DFT results

According to PBE0-D3(BJ), gaseous Fe(dmae)2 (dmae: 2-dimethylaminoethoxo) (remark: a ground state's spin is unsure) has a Fe-O distance (centre to ligand) of 1.874 Å, a Fe-N distance (centre to ligand) of 2.225 Å, an intrinsic atomic orbital charge on the central Fe of 1.24 e and a Bader charge on the central Fe of 1.32 e.